DFT results

r²SCAN+rVV10 run on Y5CoTe4 in I4/m, No. 87 finished: compression modulus = 56 GPa
r²SCAN run on Ca3CoN3 in Cmcm, No. 63 finished: compression modulus = 93 GPa
r²SCAN run on CaAg2GeF8 in P2/m, No. 10 finished: compression modulus = 32 GPa
r²SCAN+rVV10 run on C8H10Mn3N8O10 in P21/c, No. 14 finished: compression modulus = 33 GPa
r²SCAN run on Ca3Fe2Cu2As4 in P2/c, No. 13 finished: compression modulus = 71 GPa
r²SCAN+rVV10 run on BaSrTiS4 in P21/m, No. 11 finished: compression modulus = 37 GPa
r²SCAN run on YAu2Al2 in I4/mmm, No. 139 finished: compression modulus = 113 GPa
r²SCAN run on Cu5Ag2 in I4/mmm, No. 139 finished: compression modulus = 137 GPa
r²SCAN run on cubic Mn2NiGa finished: compression modulus = 121 GPa
r²SCAN run on Sr2InGe in P21/m, No. 11 finished: compression modulus = 36 GPa
r²SCAN run on TbCoGa in Pnma, No. 62 finished: compression modulus = 82 GPa
r²SCAN run on Zr2CuAu3Al2 in P3m1, No. 156 finished: compression modulus = 146 GPa